Calculated properties

formula, system, theory, remark, result
gaseous NbCl4I, -, PBE0-D3(BJ), -, molecular dipole moment 0.61 D; HOMO level -8.10 eV; theoretical H-L gap 3.81 eV; vibrational zero-point energy 15.9 kJ mol⁻¹; standard entropy S° at 298 K 421 J/(mol K); harmonic ν̃ of the most intense IR band 400 cm-1
gaseous B(SiH3)Cl2, name: dichloro(silyl)borane, ωB97M-V without VV10//ωB97X-D3(BJ), -, electric dipole moment 0.47 D
gaseous PtO(CH3)2(cod), "cod: 1,5-cyclooctadiene", ωB97X-D3(BJ), "a species has a lower, rearranged form", electric dipole moment 6.02 D
gaseous [Pb(OMe)2]2, -, PBE0-D3(BJ), -, molecular dipole moment 0.01 D; HOMO level -6.85 eV; theoretical H-L gap 5.32 eV; vibrational zero-point energy 432.8 kJ mol⁻¹; standard entropy S° at 298 K 578 J/(mol K); harmonic ν̃ of the most intense IR band 1088 cm-1